DFT results

HfPdGa (space group P-6m2)
functional: SG4
average DOS within approximately ±0.2 eV of the Fermi level: 0.607 states/eV per atom

TiHfCu2Ge4 (space group P4mm)
functional: HSE06 hybrid DFT
average DOS within approximately ±0.2 eV of the Fermi level: 0.361 states/eV per atom

CoInSi (space group P21/m), under biaxial strain of +2% in the (010) plane
functional: HSE06 hybrid DFT
average DOS within approximately ±0.2 eV of the Fermi level: 0.420 states/eV per atom
energy relative to the unstrained structure: 7.199 meV atom⁻¹
mean in-plane normal stress in the tension-positive convention: 3.873 GPa

Re5Ga (space group Cmmm)
functional: LDA (VWN)
average DOS within approximately ±0.2 eV of the Fermi level: 0.975 states/eV per atom